{"compound": "In2SbP", "space_group": "P-4m2", "method": "DFT (PBEsol)", "ΔE_mix vs. F-43m InSb and F-43m InP [meV per atom]": 48.16}